Calculated properties

HfZrO4 [Pc], C on O's site next to Y on Hf's site, polar orthorhombic phase, Hf and Zr in alternate (001) planes, charge 0, spin 1/2, on the O site with 2 Hf and 2 Zr at a mean 2.19 Å, about C1 symmetry, nucleus: Hf with 6 O at 2.07 to 2.24 Å and 1 C at 2.41 Å, 2.41 Å from the atom with the most spin | r2SCAN on HSE06 geometries (remark: this charge is never the stable one) | net spin on the atom (in its Voronoi cell): 0.049 electrons